r²SCAN predicts that NiFe (0 0 1) in C2/m (outermost layer Ni, subsurface Fe) has a mean of the two principal surface stresses (tension positive) of 1.7 N/m.
r²SCAN predicts that Sc3P2 (1 0 0) in Pnma (outermost layer Sc, subsurface ScP) has a mean of the two principal surface stresses (tension positive) of 0.0 N/m.
r²SCAN gives the (1 0 0) surface of barium plutonate (BaPuO3) in Pnma (outermost layer 2 O, subsurface BaO) a mean of the two principal surface stresses (tension positive) of 0.6 N/m.
r²SCAN gives Pt4Zr3 (14-50) in R-3 (outermost layer Pt, subsurface Zr) a mean of the two principal surface stresses (tension positive) of 3.2 N/m.